Calculated properties

crystal	space group	system	functional	remark	calculated VBM–CBM gap [eV]	experiment
Ho2AuIn3	P3m1	-	r²SCAN	4f levels left out	0.00	-
Zn4Si2O7(OH)2·H2O	No. 44	-	G0W0 with spin-orbit coupling	-	6.54	-
AgGeInS4	No. 82	-	HSE	-	2.01	-
nitronium hexafluoroantimonate	No. 65	start: r²SCAN	GW (G₀W₀@r2SCAN)	-	9.26	-
C2N2S	Cmce	-	HSE	-	5.04	-
CaHg7Mg8S32Zn16	No. 111	-	r2SCANh	-	2.77	-
AsSb2Se2	No. 12	-	HSE	-	0.36	-
AgC2GaTi4	No. 194	-	r²SCAN	-	0.00	-
Cu2GeS2Te2Zn	No. 1	-	r²SCAN	-	0.47	-
Ba3CaNb2O9	P-3m1	-	r2SCAN+rVV10	-	3.31	-
MoO16Zn15	No. 8	-	HSE	-	0.00	-
As2Ba3Cr2O5Sc2	No. 139	-	r²SCAN	-	0.00	-
Ba3Lu2O6	No. 139	-	HSE	-	3.89	-
ordered GeTe0.875Se0.125	No. 160	-	G0W0 with spin-orbit coupling	-	0.54	-
BeGe2N4Zn	No. 82	-	G0W0 with spin-orbit coupling	-	4.13	-
C40 niobium disilicide	-	-	r²SCAN	-	0.00	band gap 0 eV (a metal, no gap)
Cu2HgSiSe3S	Pmn21	-	HSE	-	1.28	-
Al12O24ReSe2Sr7	No. 160	-	HSE	-	2.64	-
V6O11	P-1	-	r²SCAN	-	0.00	-
As2SbSe6	No. 15	-	HSE	-	0.00	-
Cd31FeO16Te16	No. 5	-	HSE	-	0.41	-
hexagonal GeSb4Te7	P-3m1	-	HSE	-	0.50	GeSb4Te7 (amorphous): optical gap 0.5 eV (film, optical transmission)
Al2BaGeS6	No. 1	-	HSE	-	3.88	-
HfTa2Te6	No. 12	-	r2SCAN+rVV10	-	0.00	-